DFT results

Within BEEF-vdW on rescaled rev-vdW-DF2 geometries, Si/Ti-terminated TiSi(210) with H in a subsurface interstitial position (axes b < c < a, 1.0 H atoms/nm², most stable site up to 2.15 Å deep) (remark: the same calculation in rev-vdW-DF2 missed its lab check on pure metals) is found to have an absorption energy of H relative to ½ H2(g) (negative = exothermic) of 0.05 eV and an energy relative to adsorbed H of 0.14 eV.